Computed values

Calculations on Ag2Au3S5 (C2/m, monoclinic) with HSE06 yield a theoretical E_g of 1.00 eV.
Calculations on GaN: GaN with 1 F, 1 O and 2 H added, and 1 Ga and 1 N removed, in charge state −1, structure 92f3f2 with r2SCAN yield an E − E_start of -0.53 eV.
Calculations on Be2TeSe (P-4m2) with HSE06+D3 yield a magnetic moment per atom of 0.00 μB per atom.
Calculations on NaSmTe2 (R-3m, rhombohedral) with r2SCAN+rVV10 yield an E_form of -1.58 eV per atom.
With r2SCAN, we obtain for barium sulfate (I-42m, tetragonal) a ρ_calc of 3.88 g/cm³, an energy relative to competing phases of 48 meV atom⁻¹ and an atomization energy per atom of 5.13 eV per atom. In the lab, BaSO4 (Pnma) shows a cohesive energy of 2929 kJ/mol (298 K, standard enthalpy of atomisation). In the lab, BaSO4 (rhombic, Pnma) shows a density of 4.5 g/cm³.
With r2SCAN, we obtain for ScNi (Pm-3m, cubic) a magnetic moment per atom of 0.00 μB per atom.
With r2SCAN, we obtain for Zn2GeS4 (I-42m, tetragonal) an E_form of -0.73 eV per atom.
Calculations on the (001) face of BaMo4P4 (Cmmm, orthorhombic) with PBE yield a surface energy σ of 0.67 J m⁻².